Computed values

ZrNiGe2 (Pmn21, No. 31) by DFT (PBEsol) -> a-axis length 3.905 Å, lattice parameter b 5.955 Å, unit cell dimension c 5.429 Å, density ρ 7.766 g cm⁻³, mean nearest-neighbor separation 2.477 Å, minimum distance from Zr to its nearest neighbors 2.695 Å
Ga8PAs6Sb (Pmm2), -2% biaxial strain in the (001) plane by HSE06@PBE -> calculated lowest direct band-gap energy E_dir 1.134 eV
ordered W0.25Mo0.75Te2 (Imm2, No. 44), +1% uniaxial strain along [100], other dimensions held by DFT (PBE) -> hole eff. mass (directional harmonic avg.) 1.252 mₑ
ordered In0.75Ga0.25Se (Cmmm, No. 65) by DFT (r2SCAN) -> electronic DOS in a window of about ±0.2 eV centered on the Fermi energy 0.347 states/eV per atom
NaNiTe2 (C2/c, No. 15) by DFT (PBEsol) -> lowest optical-branch frequency at the BZ center (negative for an imaginary mode) 48.73 cm^-1
ZrCuSi2 (P4/nmm) by DFT (PBE) -> electronic DOS in a window of about ±0.2 eV centered on the Fermi energy 0.412 states/eV per atom
Li2CuW2O8 (P-1, No. 2), +3% uniaxial strain along [100], other dimensions held by DFT (PBE) -> mean nearest-neighbor separation 1.892 Å, minimum distance from Li to its nearest neighbors 2.028 Å, distance from Li to its farthest first-shell neighbor 2.155 Å
double perovskite Ba2CaTeO6, at 12 GPa by r2SCAN+SOC (remark: doubtful) -> hole eff. mass (directional harmonic avg.) 1.504 mₑ